DFT results

## RbCeTe2 in #166
r2SCAN+rVV10 results
rigidity modulus: 16 GPa
Young's modulus E: 42 GPa

## chalcopyrite ZnGeSb2
DFT-PBEsol results
rigidity modulus: 28 GPa
Young's modulus E: 72 GPa

## Ruddlesden–Popper Sr3V2O7 in I4/mmm
DFT-r2SCAN results
rigidity modulus: 87 GPa
Young's modulus E: 221 GPa

## RuMo2Se4 in #2
DFT-r2SCAN results
rigidity modulus: 31 GPa
Young's modulus E: 77 GPa

## Sc3Mg8 in #166
r2SCAN+rVV10 results
rigidity modulus: 31 GPa
Young's modulus E: 77 GPa

## V6O13 in #8
r2SCAN+U results
rigidity modulus: 72 GPa
Young's modulus E: 190 GPa

## Sb4Se2S in #166
r2SCAN+D4 results
rigidity modulus: 19 GPa
Young's modulus E: 48 GPa

## In4As3P in #25
r2SCAN+rVV10 results
rigidity modulus: 30 GPa
Young's modulus E: 77 GPa

## Mg3In2Se6 in #12
DFT-r2SCAN results
rigidity modulus: 34 GPa
Young's modulus E: 83 GPa

## Sc2RuIn in #123
DFT-r2SCAN results
rigidity modulus: 55 GPa
Young's modulus E: 139 GPa

## ZnAl in #166
r2SCAN+D4 results
rigidity modulus: 31 GPa
Young's modulus E: 85 GPa

## EuAl2S4 in #70
DFT-r2SCAN results
rigidity modulus: 27 GPa
Young's modulus E: 68 GPa

## CdSc2O2 in #139
DFT-r2SCAN results
rigidity modulus: 45 GPa
Young's modulus E: 116 GPa

## Heusler Co2VSi
DFT-r2SCAN results
rigidity modulus: 110 GPa
Young's modulus E: 287 GPa

## Pr2Zn7Al in P-4m2
DFT-PBEsol results
rigidity modulus: 41 GPa
Young's modulus E: 106 GPa

## PrGeSi in #74
DFT-r2SCAN results
rigidity modulus: 21 GPa
Young's modulus E: 58 GPa